Calculated properties

At the r2SCAN+rVV10//rev-vdW-DF2 level, the elementary step CCN* → CN* + C* on NbSi2(10-12) with Si termination (remark: not checked against measurements; the surface itself rearranges) shows a reaction energy with each species adsorbed separately of 0.76 eV.

At the binary-encounter-Bethe (BEB) theory on Hartree-Fock orbitals with an ωB97M-V threshold level, gaseous n-C4H10 (name: butane) (remark: not checked against measurements) shows an electron-impact total ionization cross section (TICS) at 12 eV of 0.129 Å², an electron-impact total ionization cross section (TICS) at 15 eV of 1.07 Å², an electron-impact total ionization cross section (TICS) at 20 eV of 3.60 Å², an electron-impact total ionization cross section (TICS) at 30 eV of 7.43 Å², an electron-impact total ionization cross section (TICS) at 50 eV of 10.6 Å² and an electron-impact total ionization cross section (TICS) at 70 eV of 11.3 Å².

At the ωB97M-V//ωB97X-D3(BJ) level, the gas-phase dissociative electron attachment e⁻ + SnH3(tBu) → SnH2(tBu)⁻ + H (remark: not checked against measurements) shows a 0 K thermochemical threshold energy of 1.36 eV.

At the r2SCAN+rVV10//rev-vdW-DF2 level, Si-terminated TiSi(210) (lattice constants b < c < a) with adsorbed HCN (remark: the same calculation in rev-vdW-DF2 missed its lab check) shows an adsorbate binding energy (negative = attractive) of -1.92 eV and an energy of formation from CH4(g), NH3(g) and H2(g) of 1.66 eV.

According to ωB97M-V//ωB97X-D3(BJ), the gas-phase dissociation Zr(vinyl)Cl3⁻ → Zr(vinyl)Cl2⁻ (rearranged) + Cl (remark: not checked against measurements) has a dissociation energy (T = 0 K) of 3.95 eV.

According to r2SCAN on r2SCAN+rVV10 geometries, a C atom (in C3H9Si; bonded to 3 H and Si, and to La of the surface) of the adsorbed product of the step SiMe3(NMe2) → SiMe3* + NMe2* on bare h-La2O3(0001) (surface coverage 0.83 nm⁻²) (remark: the product may have lower forms) has a ground-state Bader charge of C of -0.78 e.

At the r2SCAN level, an O atom (bonded to 1 In and 2 Ga; to 3 Ga without the defect; 1.99 Å from the defect) at an O vacancy (charge +2; the missing O was bonded to 2 In and 1 Ga; nearest metals Ga at 2.1 Å, In at 2.4 Å, In at 2.7 Å, Ga at 3.0 Å and Ga at 3.4 Å) in amorphous InGaO_x (In/Ga = 1/2) (remark: not checked against measurements; a learned potential made the glass; without the cell's charged background, about 0.2 eV higher per unit of positive charge; with the core hole its sign may differ) shows an O 1s BE shift (initial state only) vs. mean O BE of the defect-free film of 0.45 eV and an initial-state chemical shift of the O 1s XPS binding energy from the same atom's defect-free value of 0.28 eV.

According to ωB97X-D3(BJ), the gas-phase oxidative addition Rh(EtCp) + NH3 → RhH(EtCp)(NH2) has a reaction entropy change ΔS at 298 K and a pressure of 1 bar of -169.9 J/(mol K) and a ΣZPE(products) − ΣZPE(reactants) of 4.8 kJ mol⁻¹.

According to ωB97M-V//ωB97X-D3(BJ), cleavage of the AgCl–PH3 bond in gas-phase AgCl(PH3) (remark: not checked against measurements) has a BDE at 0 K of 1.23 eV.

At the B2GP-PLYP-D3(BJ)//ωB97X-D3(BJ) level, ion-pair production in the gas phase (e + H2CN → N⁺ + CH2⁻ + e) (parent molecule: methaniminyl radical) (remark: not checked against measurements) shows a 0 K thermochemical threshold energy of 20.24 eV.

According to r2SCAN, an O atom (bonded to 3 Ga; 3.04 Å from the defect) at an O vacancy holding two H (charge 0; as two H on metals; the missing O was bonded to 3 Zn; nearest metals Zn at 1.6 Å, Zn at 2.1 Å, Zn at 2.3 Å, Zn at 3.1 Å and In at 3.7 Å) in amorphous InGaZnO4 (cooled at 270 K/ps) (remark: not checked against measurements; a learned potential made the glass; with the core hole its sign may differ) has an O 1s BE shift (initial state only) vs. mean O BE of the defect-free film of 0.25 eV and an initial-state chemical shift of the O 1s XPS binding energy from the same atom's defect-free value of -0.28 eV.

According to r2SCAN+rVV10, wurtzite AlN with 16.7% Mg and 16.7% Hf on the cation sublattice ((0001) film, -3% biaxial strain, one Al32Mg8Hf8N48 SQS, single-domain) has a clamped-ion contribution to the piezoelectric constant e33 of -0.63 C m⁻², a piezoelectric tensor component e33, internal-displacement contribution of 2.14 C m⁻² and a clamped-ion elastic modulus C33 of 448 GPa.

According to r2SCAN-D4//ωB97X-D3(BJ), the gas-phase ion-pair formation e⁻ + Si(OMe)2(OtBu) → Si(OMe)2⁺ + OtBu⁻ + e⁻ (remark: not checked against measurements) has a 0 K thermochemical threshold energy of 9.55 eV.

According to r2SCAN, an O atom (bonded to 1 In, 2 Ga and 1 Zn; 3.14 Å from the defect) at an O vacancy holding one H (charge -1; as H on metal; the missing O was bonded to 1 In and 2 Zn; nearest metals Zn at 1.6 Å, Zn at 1.9 Å, In at 2.0 Å, Zn at 3.0 Å and Zn at 3.1 Å) in a-InGaZnO (In:Ga:Zn = 1:1:2) (remark: such values missed their lab check; a learned potential made the glass; it may ionize in a larger cell; metals trap two of the electrons, and in HSE06 such forms are almost never as stable as charge +1) has a C_Q(¹⁷O) of 3.25 MHz and an asymmetry ηQ of the quadrupole coupling tensor of 0.77.

At the PBE0-D3(BJ)/SMD//B3LYP-D4 level, the reaction of the silicon oxynitride model cluster Si(NH2)2(OH)-OSiH3 with aqueous F⁻ to break the Si–O bond (1 M etchant, 3 more waters treated explicitly, associative channel) (remark: this method missed its lab check) shows a Gibbs free energy of the reactant complex relative to the separated reactants at 25 °C of 18.8 kJ mol⁻¹, a Gibbs free energy of the first transition state (Si-F bond formation) relative to the separated reactants at 25 °C of 56.0 kJ mol⁻¹, a ΔG of the adduct intermediate with respect to the separate reactants at 25 °C of 29.4 kJ mol⁻¹, a free energy of the second transition state (Si–O bond breaking) relative to the isolated reactants at 25 °C of 66.5 kJ mol⁻¹ and a G_rel of the product complex (25 °C, reference: infinitely separated reactants) of 12.7 kJ mol⁻¹.

At the harmonic transition-state theory on optB88-vdW//rev-vdW-DF2 level, the reaction Cu(C2H5)* → Cu(C2H4)* + H* on Cu(111) (remark: the same calculation in rev-vdW-DF2 missed its lab check on barriers; the barrier may be too low, as DFT didn't follow the whole path) shows a lg(k_fwd/s⁻¹) at 200 °C of 4.4, a lg(k_fwd/s⁻¹) at 300 °C of 5.8, a lg(k_fwd/s⁻¹) at 400 °C of 6.8 and a common logarithm of the rate constant of the back reaction in s⁻¹ per site, at 300 °C and unit coverages of 4.3.

According to RPBE//rev-vdW-DF2, *Al(CH3)3 + *TaF5 → *Al(CH3)3F + *TaF4 on Al-terminated Al3Ta(110) (remark: further bonds break past the saddle) has a barrier height from the separately adsorbed reactants of 1.63 eV.

According to RPBE on rescaled rev-vdW-DF2 geometries, Sn in place of one Co atom 3.8 Å below the Si-terminated CoSi2(111) surface (remark: the same calculation in rev-vdW-DF2 missed its lab check on pure metals; the thin clean slab is slightly more stable with its upper planes slid; metastable, as a structure with a displaced host atom lies lower) has a substitution energy (Sn taken from solid α-Sn, Co returned to ferromagnetic solid Co) of 3.80 eV.

According to HSE06-D3(BJ)//r2SCAN+rVV10, the reaction Mg (adatom) + In (top layer) → Mg (top layer) + In (adatom) (an adatom's exchange into the top layer) on bare InN(11-20) (surface cell area 1.40 nm²) (remark: not checked against measurements) has an activation barrier of 0.60 eV and an activation energy of the reverse reaction of 1.78 eV.

According to harmonic transition-state theory on r2SCAN+rVV10//rev-vdW-DF2, the decomposition AlHBr2* → AlBr2* + H* over Al-terminated γ-TiAl(110) (remark: the same calculation in rev-vdW-DF2 missed its lab check on barriers; the slab's lower magnetic state isn't used) has a lg(k_fwd/s⁻¹) at 200 °C of 11.7, a lg(k_fwd/s⁻¹) at 300 °C of 12.0, a lg(k_fwd/s⁻¹) at 400 °C of 12.1, a common logarithm of the rate constant of the back reaction in s⁻¹ per site, at 300 °C and unit coverages of 7.5 and a reactive sticking coefficient at 300 °C (log10) of 0.0.

According to LDA, polar Pca2₁ ZrO2 with cation-site Y and anion-site F fractions of 12.5% and 6.25% respectively (stress-free, one Zr28Y4O60F4 SQS, monodomain, 1 = long axis, 3 = polarization direction with fluorite as the nonpolar reference) (remark: not checked against measurements) has a C11 of 379 GPa, a C22 of 374 GPa, a C33 of 364 GPa, a C23 of 134 GPa, a C13 of 128 GPa and a C12 of 158 GPa.

At the binary-encounter-Bethe (BEB) theory on Hartree-Fock orbitals with an ωB97M-V threshold level, gaseous Ni(OAc) (name: (acetato)nickel) (remark: not checked against measurements; Hartree-Fock's electronic state may differ from DFT's) shows an electron-impact total ionization cross section (TICS) at 10 eV of 0.0487 Å², an electron-impact total ionization cross section (TICS) at 12 eV of 0.180 Å², an electron-impact total ionization cross section (TICS) at 15 eV of 0.867 Å², an electron-impact total ionization cross section (TICS) at 20 eV of 2.62 Å², an electron-impact total ionization cross section (TICS) at 30 eV of 5.63 Å² and an electron-impact total ionization cross section (TICS) at 50 eV of 8.68 Å².

According to PBEsol ΔSCF on r2SCAN+rVV10 geometries, a surface Hf atom (bonded to 6 O, and to N of the adsorbate; 1.8 Å below the adsorbate-free surface's top heavy atom) beside the adsorbed product of the step O-Hf(C5H5)(NMe2)2* + H2O → O-Hf(C5H5)(NMe2)(OH)* + HNMe2 (earlier: HfCp(NMe2)3 binds at O-H and loses NMe2 as HNMe2) on hydroxylated (-111) surface of monoclinic HfO2 with 2.3 terminal and 2.3 bridging OH groups per nm² (surface coverage 0.76 nm⁻²) (remark: its lab check passed, but had no case like this; the product may have lower forms; less sure for a transition metal in a compound) has a Hf 4f7/2 CLS relative to the substrate component of 0.03 eV.

According to r2SCAN+rVV10, the reaction Si-O + H2S → Si-SH + H-O of one molecule with one Si-O bond in organosilicate glass (SiCOH) with two methyl groups to three Si (modelled as Si27C18O45H54) (at one 1.63 Å bond picked for a low transition state, with the attacked Si bonded to 4 O, and the leaving O to 2 Si at an angle of 126° to the bond) (remark: the glass is a bond-switching model) has a theoretical electronic gap of the cell at k = 0 before the gas molecule enters of 6.12 eV, a theoretical reactant-state energy gap of the cell at the Gamma point (molecule alongside) of 4.85 eV, a theoretical Γ-point band gap of the cell at the transition state of 4.91 eV and a theoretical zone-centre energy gap of the cell at the product geometry of 5.40 eV.